DFT results

DFT-HSE06 run on In2SbSe in P4/mmm finished: V/N = 26.4 Å³/atom
DFT-r2SCAN run on CuVAs in P4/nmm finished: V/N = 14.2 Å³/atom